bcc Mo asymmetric Σ27 35.4° (1 -4 1)/(-11 -4 5) grain boundary with interstitial C (rank 7 among 67 sites, lowest MLIP energy first, solute density 0.79 nm⁻²) was studied in r²SCAN (remark: not checked against measurements), where its segregation energy E_seg, referenced to the lowest-energy site in bulk Mo (negative means segregation is favorable) equals -2.06 eV.